DFT results

Compound & Symmetry & System & Method & Result \\
\hline
tetragonal LaYO₂Se & No. 107 & - & DFT-r2SCAN & net magnetization 0.00 μ_B/atom \\
trigonal magnesium aluminum boride (MgAl₃B₂) & No. 156 & - & DFT-r2SCAN & volume per atom 13.2 Å³ per atom \\
rhombohedral sodium gold telluride (NaAu₃Te₂) & No. 166 & - & HSE06 with spin-orbit coupling & minimum direct gap minus fundamental gap from HSE06 with spin-orbit coupling 0.00 eV; HSE06 band gap reduction due to spin-orbit coupling 0.03 eV \\
hexagonal NaSb₃F₁₀ & No. 173 & - & G₀W₀@r²SCAN (with r²SCAN's spin-orbit coupling added) & smallest direct bandgap in single-shot GW (G₀W₀) with spin–orbit effects 8.19 eV; smallest vertical gap minus band gap by single-shot GW including spin-orbit effects 0.00 eV \\
tetragonal Cs₃BaHTe₂ & No. 107 & - & DFT-HSE06 & calculated direct band gap 2.70 eV \\
6R-PbI2 & R-3m & carriers: holes & a model fitted to full electron-phonon transport (PBEsol, on bands fitted to HSE06's, with spin-orbit coupling) & optimal orientation-averaged p-type S²σ from a model fitted to full e-ph matrix elements 2.2 μW/(cm K²) \\
tetragonal yttrium palladium silicide (YPdSi₃) & No. 107 & - & DFT-r2SCAN & volume per atom 17.2 Å³ per atom \\
ThSiTe & I4/mmm & - & r²SCAN+rVV10 & volume per atom 26.6 Å³ per atom \\
cubic titanium telluride (Ti₃Te) & No. 221 & - & DFT-r2SCAN & volume per atom 17.7 Å³ per atom \\
hexagonal ZrIBr & No. 187 & - & r²SCAN+rVV10 & density 5.90 g/cm^3; energy of cohesion 4.21 eV/atom \\
monoclinic thallium iodide (TlI₃) & No. 12 & - & r²SCAN+rVV10 & signed distance to the hull of all other phases (positive above) 39 meV per atom \\
orthorhombic La₃Ge₂Cl & No. 71 & - & r²SCAN, harmonic & upper-to-lower edge frequency ratio of the lowest phonon band gap (r2SCAN, 1 if no gap) 1; upper limit of the r2SCAN phonon spectrum 184 cm⁻¹; lowest optical phonon frequency ω_opt(Γ) in r2SCAN (< 0 if imaginary) 78 cm⁻¹; Ge phonon band center from r2SCAN 135 cm⁻¹; single-axis r.m.s. atomic displacement √⟨u²⟩ of Ge at T = 298 K (r2SCAN meta-GGA) 0.091 Å; single-axis r.m.s. atomic displacement √⟨u²⟩ of Ge at T = 0 K (r2SCAN meta-GGA) 0.0436 Å \\